First-principles data

HSE06 on r2SCAN geometries run on amorphous In-Ga-Zn oxide (In:Ga:Zn = 1:3:6), Zn atom (neighbours O at 1.89, 1.93, 2.01 and 2.01 Å; nearest metal Ga at 2.81 Å; 4.57 Å from the defect) at an O vacancy (charge +1; the missing O was bonded to 2 Ga and 1 Zn; nearest metals Ga at 1.7 Å, Ga at 1.8 Å, Zn at 2.6 Å, Zn at 3.2 Å and Ga at 3.3 Å) (remark: a learned potential made the glass; this form is never the stable one in HSE06) finished: atomic s spin population ρ_s in the PAW sphere = 0.001 electrons, n_p↑ − n_p↓ within the atomic PAW sphere = 0.002 electrons, spin-up minus spin-down d occupation in the atom's PAW sphere = 0.001 electrons
transition-state theory on rev-vdW-DF2//r2SCAN+rVV10 run on clean Ru(0001) surface, reaction [C4H7O]* + Hf(NEtMe)4 → NEtMe* + [C4H7O]Hf(NEtMe)3* (Hf(NEtMe)4 = tetrakis(ethylmethylamido)hafnium) at a full inhibitor layer of butanal (bound by butanal → C4H7O* + ½ H2; 3.8 per nm²), 1.57 nm² supercell, gas pressure 10 Pa (remark: not checked against measurements; from a constrained structure, not a true saddle; with estimated vibrations) finished: log10 of the surface reaction rate constant relative to the adsorbed state, k in s⁻¹, T = 250 °C = -9.3
r2SCAN+rVV10 run on substrate-free film of 3 cation layers cut parallel to (0001) from a wurtzite-type GaN crystal (P63mc), 2×2 cell, with 1 × (N³⁻ added on the positive face and N³⁻ taken off on the negative face) per 35 Å² cell (remark: not checked against measurements) finished: surface stress component parallel to the 6.37 Å lattice vector (positive = tensile) = -0.32 N/m, surface stress perpendicular to the 6.37 Å cell edge (tensile positive) = -0.33 N/m, shear surface stress along the 6.37 Å cell edge (absolute value) = 0.01 N/m
r2SCAN on r2SCAN+rVV10 geometries run on Ga2O3 with an amorphous structure, reaction Ga-O + H2O → Ga-OH + H-O of one molecule with one Ga-O bond, mean of representative bonds, n = 3 (remark: the same calculation in r2SCAN+rVV10 missed its lab check on reaction energies; a learned potential made the glass; the search is unsure in glasses with a metal; many such bonds gave no path; at some sites the attacked bond doesn't fully break) finished: energy of reaction from the separated gas molecule and glass, negative when energetically favored = -0.05 eV
HSE06//r2SCAN+rVV10 run on a rearranged form of hydroxylated hexagonal La2O3(0001), with OH, 1.20 nm² cell finished: E_HOMO of the slab's top half (vs. vacuum level) = -5.26 eV, E_CBM − E_vac for the slab's top half = -0.80 eV
PBE0-D3(BJ)//ωB97X-D3(BJ) run on reactant complex of the gas-phase reaction Al(CH3CH(CH3)O)(CH3)2 + cyclo[OSiH2OSiH2OSiH2] → Al(OSiH2OSiH2OSiH2CH3)(CH3CH(CH3)O)(CH3), singlet; second reactant: a molecular model of a siloxane ring of three Si; surface modeled: silica (remark: not checked against measurements) finished: relative enthalpy ΔH at 298 K (isolated reactants taken as zero) = -97.9 kJ mol⁻¹
optB86b-vdW on r2SCAN geometries run on hexagonal pentatitanium trisilicide (space group P6_3/mcm, No. 193), Sn replacing Si (Sn_Si) (remark: not checked against measurements) finished: heat of solution of tin (references: bulk Sn and bulk Si) = 1.45 eV
B2GP-PLYP-D3(BJ)//ωB97X-D3(BJ) run on gas-phase electron-impact dissociative ionization SiF3(OSiH3) + e⁻ → SiH3O⁺ (rearranged) + SiF3 + 2e⁻ (remark: not checked against measurements) finished: thermochemical threshold at 0 K = 12.32 eV